Calculated properties

formula  space group  theory  remark  energy of mixing from Ni2B and Fe2B in the I4/mcm structure [meV/atom]
orthorhombic NiFe7B4  Amm2  r2SCAN  doubtful: it includes the strain energy of another functional's geometry  15.22